Computed values

Crystal & Space group & Theory & Formation energy [eV/atom] \\
\hline
In$_{7}$Pd$_{16}$Y$_{6}$ & Fm-3m & r²SCAN & -0.79 \\
YCu2ScTeSe3 & P3m1 & HSE & -1.29 \\
K$_{3}$CsSi$_{2}$As$_{4}$ & Pmma & r2SCAN+rVV10 & -0.47 \\
Be4ZrN4 & I4/m & r²SCAN & -1.22 \\
CsPa3O8 & R-3m & r2SCAN+rVV10 & -3.64 \\
ScPb$_{5}$KO$_{12}$ & C2/m & r²SCAN & -1.41 \\
Ir3Pd13Sb16 & P-3m1 & r²SCAN & -0.39 \\
Na6Ca4(O2)(SO4)6 & P1 & r²SCAN & -2.15 \\
LaBiO2Te & Cmcm & r2SCAN+rVV10 & -2.18 \\
KTh2S4 & P21/m & r²SCAN & -2.02 \\
Co$_{2}$FeB$_{3}$ & Pnma & r²SCAN & -0.24 \\
Ni$_{2}$ZnBa$_{4}$O$_{9}$ & P321 & r2SCAN+U & -2.12 \\